Simulation summary

formula, space group, case, theory, remark, result
ZrCl4 on GaN(10-10) with full NH2 coverage of the top Ga atoms and full H coverage of the top N atoms (one per atom), -, "coverage 1.01 per nm², intact", ωB97M-V//r2SCAN+rVV10, not checked against measurements, "energy of adsorption, negative when adsorption is favorable -2.54 eV"
interstitial fluorine in amorphous indium gallium oxide (In:Ga = 2:1), -, "at a site where it rests at charge -1 as a fluoride ion, with F bonded to Ga at 1.98 Å, In at 2.26 Å, Fermi level at the conduction band minimum, against ½F2", r2SCAN, a learned potential made the glass; not checked against measurements; one site in one model, formation energy in charge state -1 -3.01 eV
Y-substituted wurtzite Al0.67Sc0.33N (16.7% cation-site substitution), -, "(0001) film at +3% biaxial strain, one quasi-random Al24Sc16Y8N48 cell, uniform polarization reversal through the layered hexagonal structure", r2SCAN, not checked against measurements, "switching barrier Eb 75.2 meV per formula unit; ΔE between final and initial polarization states, E_final − E_initial, with dopants kept on their original sites 0.8 meV per formula unit"
Mn at the (11-24)[1-100] symmetric tilt grain boundary in hcp Ru, -, "substituting for Ru, 3.1 solute atoms per nm²", r2SCAN, -, minimum Mn-Ru distance 2.74 Å; Q_Bader of solute Mn 0.75 e; solute-induced expansion normal to the boundary (relative to the clean boundary) 0.03 Å; Mn impurity moment 3.71 μ_B
P at the Σ13 symmetric tilt grain boundary of fcc Cu with boundary plane (431) and tilt axis [-111], -, one solute atom per 0.98 nm², r2SCAN, only its sign was checked against measurements, "change in ideal work of separation per segregant atom, Rice-Wang thermodynamic model, segregant at its most favourable site on either fracture surface (negative if embrittling) -0.71 eV; change in work of separation per unit area (solute at its most stable site on either fracture surface) -0.12 J m-2"
4H-CSi, "P6_3mc, #186", "Si-B pair (Si_C–B_C), in its lowest form at each charge", HSE06, not checked against measurements, acceptor ionization energy (0/-) 1.48 eV; pressure derivative of the (0/-1) level position above the valence-band maximum 10 meV/GPa; d[EC − ε(0/-1)]/dP -7 meV/GPa
amorphous GaZnO_x (Ga/Zn = 2/1), -, "Ga atom (bonded to 4 O; 3.85 Å from the defect) at an O vacancy holding one H (charge -1; as H on metal; the missing O was bonded to 2 Ga and 1 Zn; nearest metals Ga at 1.6 Å, Zn at 1.8 Å, Ga at 3.1 Å, Zn at 3.4 Å and Ga at 3.5 Å)", LAK on r2SCAN geometries, such values missed their lab check; a learned potential made the glass; metals trap two of the electrons, ⁷¹Ga quadrupole coupling constant (C_Q) -17.2 MHz
α-quartz O2Si, -, "Zr-P pair (Zr_Si–P_Si), charge 0, spin 1/2, about C1 symmetry, nucleus: Zr with 5 O at 1.92 to 2.76 Å, part of the defect, 3.15 Å from the atom with the most spin", PBEsol on HSE06 geometries, this charge is never the stable one, CQ(⁹¹Zr) 43.6 MHz; spin density integrated over the atom's Voronoi cell 0.004 electrons
antiferrodistortive O3SrTi, -, "substitutional Cd on the Ti site (Cd_Ti), net spin 0 μB at charge 0 and 1 μB at charge -1", DD-r2SCAN, one charge is never the lowest (negative U); depends on the cell's size; may include a distortion of the host itself; such values missed their lab check, "effective phonon energy ħΩ in charge state 0, along the 0/-1 configuration coordinate 40 meV; effective phonon energy ħΩ in charge state -1, along the 0/-1 configuration coordinate 22 meV"
amorphous In2O3, -, "In atom (bonded to 5 O; 3.46 Å from the defect) at an O vacancy with one H 2.1 Å away (charge -1; as H on metal; the missing O was bonded to 3 In; the metals nearest to the vacant site are In at 1.6 Å, In at 1.8 Å, In at 2.1 Å, In at 3.6 Å and In at 3.8 Å)", HSE06 on r2SCAN geometries, "such values missed their lab check, which had only other elements; a learned potential made the glass; it may ionize in a larger cell; metals trap two of the electrons, and in HSE06 such forms are almost never as stable as charge +1", ¹¹⁵In NQCC (C_Q) 129 MHz
the aqueous equilibrium [MoO2(C6H5O2)2] + C6H6O2 ⇌ [MoO(C6H4O2)(C6H5O2)2] + H2O, -, "ligand, in any protonation state: catecholate", PBE0-D3(BJ)/SMD//B3LYP-D4 with 12 explicit outer waters, "not checked against measurements, and ωB97M-V/SMD's mean absolute error on binding constants is 2.5 log units", log10(Keq) at T = 25 °C -5.2
HfO2, "Pca2_1, #29", "Ta-Mg pair (Ta_Hf–Mg_Hf), charge 0, spin 1/2, about C1 symmetry, nucleus: O with 3 Hf at 2.05 to 2.15 Å, 2.76 Å from the atom with the most spin", r2SCAN on HSE06 geometries, this charge is never the stable one; the electron may be partly the host's own; in a test radical the isotropic part was over 25% off the all-electron value, ¹⁷O Fermi contact term -6.03 MHz; A_dip(¹⁷O) (A∥ = A_iso + 2A_dip) -4.85 MHz